{"formula": "In at the Ir(111)/TiN(111) coincidence interface with Ti-terminated TiN", "case": "one solute atom per 1.02 nm², with TiN strained 0.8% and 0.8% to fit a 16:13 surface-cell match at 13.9° rotation", "xc": "r2SCAN", "remark": "not checked against measurements; an idealized interface, with no sites tried inside the TiN; the conductor would break within itself first", "ΔE_seg^s, bulk Ir substitutional site → TiN fracture surface (negative if segregation is favored) [eV]": -1.01}
{"formula": "rutile titanium(IV) oxide", "case": "osmium-on-titanium substitution, net spin moment: 1 μB for charge +3, 2 μB for charge +2", "xc": "DD-r2SCAN", "remark": "depends on the cell's size; the host also self-traps holes; such values missed their lab check", "vertical emission energy for recombination of a valence band hole with the defect in charge state +2 [eV]": 0.44, "vertical excitation energy from the VBM to the defect level, initial charge state +3 [eV]": 1.92}
{"formula": "a bilayer of HfSSe (Se-Hf-S from the bottom) on GaSe midway between AbbA BcA and AbbA CaB stacking", "case": "sites lettered from the bottom, anions in capitals, strained to a common lattice", "xc": "HSE06-D3(BJ) on r2SCAN+rVV10 geometries", "remark": "not checked against measurements", "electrostatic potential offset between vacuum plateaus (top minus bottom) [mV]": 45.7}
{"formula": "a-In-Al-Zn-O (In:Al:Zn = 3:1:2) containing an H_i defect", "case": "charge +1 (hydroxyl), O–In bond lengths 2.14, 2.22 and 2.56 Å, H to next O 1.47 Å", "xc": "r2SCAN", "remark": "a learned potential made the glass; this method's wavenumbers just missed their lab check", "O-H stretching mode frequency (harmonic) [cm^-1]": 2314, "O–H distance [Å]": 1.041, "Bader atomic charge of H [e]": 0.63}
{"formula": "amorphous In-Ga-O with In:Ga = 1:2", "case": "Ga atom (bonded to 4 O; 3.73 Å from the defect) at interstitial H (charge +1; as a hydroxyl; nearest metals Ga at 2.2 Å, Ga at 2.4 Å, Ga at 2.7 Å, Ga at 2.7 Å and Ga at 2.8 Å)", "xc": "r2SCAN", "remark": "such values missed their lab check; a learned potential made the glass; includes a lasting rearrangement of the glass; the sign means little, as η is near 1", "C_Q(⁷¹Ga) [MHz]": -9.9, "EFG asymmetry parameter η": 0.94}
{"formula": "amorphous In-Zn-O with In:Zn = 2:1", "case": "O atom (bonded to 3 In and 2 Zn; to 3 In and 1 Zn without the defect; 2.79 Å from the defect) at an O vacancy holding one H (charge +1; as H on metal; the missing O was bonded to 2 In and 2 Zn; nearest metals Zn at 2.2 Å, Zn at 2.3 Å, In at 2.3 Å, In at 2.6 Å and In at 3.0 Å)", "xc": "r2SCAN", "remark": "not checked against measurements; a learned potential made the glass; without the cell's charged background, about 0.2 eV higher per unit of positive charge; with the core hole its sign may differ", "ΔE_B(O 1s, initial state) with respect to the pristine-film O average [eV]": 0.29, "defect-induced initial-state shift in the O 1s binding energy of the same atom [eV]": 0.18}
{"formula": "a-Al2O3/a-InGaZnO4 stack", "case": "O atom (bonded to 1 Ga at 1.89 Å, 2 Zn at 2.05 to 2.06 Å and 1 In at 2.29 Å; 2.5 Å from the defect's centre; 5.7 Å into the amorphous InGaZnO4 from the other interface) at an O vacancy (charge 0; 6.4 Å into the amorphous InGaZnO4 from the interface) in a stack", "xc": "r2SCAN ΔSCF on HSE06 geometries", "remark": "atoms' shifts narrowly missed their lab check; one small model of the interface", "O 1s core-level shift with respect to the mean binding energy in the interior of a-InGaZnO4 without the defect [eV]": 0.06}
{"formula": "Co(CO)3* → Co(CO)2* + CO* on Si-terminated CoSi2(111)", "xc": "r2SCAN+rVV10//rev-vdW-DF2", "remark": "the same calculation in rev-vdW-DF2 missed its lab check; the barrier may be far too high, as the top wasn't joined to the reactant; no saddle, as the path falls straight to the products", "barrier along the proposed path, relative to the adsorbed reactant [eV]": 0.23}
{"formula": "In-Ga-Zn oxide (amorphous, 1:4:1 metal atomic ratio)", "case": "O atom (neighbours Ga at 1.80 Å (which has 4 O), Ga at 1.92 Å (6 O), Ga at 1.93 Å (5 O)), pristine, quenched model 2, 1 eV broadening, energies calibrated against the measured ZnO peak", "xc": "LAK with a full core hole on r2SCAN geometries", "remark": "not checked against measurements; a learned potential made the glass", "maximum cross-section σ_max of the 1st of 2 O K-edge absorption peaks [Mb]": 0.76, "maximum cross-section σ_max of O K-edge absorption peak 2 of 2 [Mb]": 0.91}
{"formula": "(10-10) α-quartz SiO2 bearing 7.6 vicinal OH groups per nm²", "case": "etch step (*O)Si(OH)3 + H2O(g) → *OH + Si(OH)4(g) (H2O breaking the last Si-O back bond, with a neighbouring group of the surface as the proton's relay; once the site has reacted with 2 H2O), 1.31 nm² supercell", "xc": "r2SCAN+rVV10", "O-H bond length of the shorter new bond in the product structure [Å]": 0.97, "d(O-H) of the newly formed bond in the product, longer of two [Å]": 0.97}
{"formula": "an O vacancy near the interface of monoclinic ZrO2(001) on amorphous SiO2", "case": "4.6 Å into the amorphous SiO2 from interface 2, at a site bonded to 2 Si", "xc": "r2SCAN", "remark": "one site in one model; not converged with the cell's size; the same calculation in HSE06 missed its lab check", "defect level (+2/0) measured from the valence band edge of monoclinic ZrO2 [eV]": 1.50}
{"formula": "the reaction Mo(CH2CHCH2)Cp(CO)2* → Mo(CH2CCH2)Cp(CO)2* + H* on Mo(321) precovered with 10.8 H per nm²", "case": "1.67 nm² cell", "xc": "harmonic transition-state theory on r2SCAN+rVV10//rev-vdW-DF2", "remark": "the same calculation in rev-vdW-DF2 missed its lab check on clean surfaces' barriers; the barrier may be too low, as DFT didn't follow the whole path; may be too fast, as any rise to the separated fragments isn't counted", "log10 of the reactive uptake coefficient at 300 °C, excluding site blocking by the layer": 0.0}